Simulation summary

| compound | space group | system | theory | remark | result | experiment |
|---|---|---|---|---|---|---|
| MgC2 | P42/mnm | Be substituting for C, 1 in 32 | r²SCAN | - | calculated maximum bandgap in the neighbourhood of the Fermi energy 1.779 eV; calculated HOMO-LUMO gap 1.779 eV | - |
| GaAl3As2P2 | Pm | - | WC | - | calculated bandgap energy 1.4 eV | - |
| Fe₂Co₃Ga | P2/m | - | MACE-MPA-0 (machine-learned potential) | - | cell volume per atom 12 Å3/atom | - |
| Hf3TiSe8 | P-3m1 | P substituting for Se (site 3 of 4), 1 in 24 | PET-OMat-S+D3(BJ) (machine-learned potential) | - | ΔE_sub 1.5 eV | - |
| Ba₆Sr₅Ca | C2/m | - | WC | - | DOS within ~0.4 eV of EF 1.191 states/eV per atom | - |
| RbCaH3 | Pm-3m | - | LDA | - | direction-averaged hole mass mh (harmonic mean) 1.115 m0; polycrystalline shear modulus in the Voigt-Reuss-Hill approximation 21.69 GPa; Hill Young's modulus EH 52.13 GPa; elastic stiffness c11 64.58 GPa; elastic stiffness c12 11.45 GPa; elastic stiffness c44 18.93 GPa | - |
| beta-Mn-type Mo₃Al₂C(001) | - | 6.8 Å slab | HSE06 | - | calculated bandgap energy 0.0 eV | bulk Mo3Al2C (β-Mn type, P4332): band gap 0 eV (a metal, no gap) |
| MgLaCoAl₂ | P4/mmm | Cu-on-Co substitution (Cu_Co), on 1 of 8 sublattice sites | AM05 | doubtful: it includes the strain energy of another functional's geometry | ΔE_sub 1.2 eV | - |
| Hg₃Zn₂Se₂Te₃(010) | Cm | 8.7 Å slab | PBEsol | - | CBM depth below vacuum 4.2 eV | - |
| Ti₂V₄W₃(10-11) | P-3m1 | 10.2 Å slab | PBEsol | - | DOS within ~0.2 eV of EF 1.315 states/eV per atom; spin polarization near EF -3.21 %; maximum site-projected spin moment 1.235 μ_B | - |
| Sn2Se3 | P-3m1 | - | HSE12s | - | DOS within ~0.2 eV of EF 0.316 states/eV per atom | - |
| hexagonal mercuric oxide | - | Ir-on-Hg substitution (Ir_Hg), doped with 8.33% iridium | rVV10 | doubtful: the moment doesn't fit the electron count, so bands are partly filled on this k-mesh | total spin magnetic moment of the cell 1.232 μ_B; maximum site-projected spin moment 0.686 μ_B | - |
| BaGaGeH(11-20) | P3m1 | 10.8 Å slab | r2SCAN+D3(BJ) | - | calculated lowest direct bandgap 0.990 eV | - |
| Sr₂Sb(100) | I4/mmm | 4.9 Å slab | WC | - | VBM depth below vacuum 0.8 eV | - |
| Be₆Nb₈V | P1 | dopants close together | HISS | - | DOS within ~0.4 eV of EF 0.737 states/eV per atom | - |
| α-titanium | P6₃/mmc | substitutional Zn atom (Zn_Ti), on 1 of 36 sublattice sites | LDA | - | DOS within ~0.4 eV of EF 1.321 states/eV per atom | - |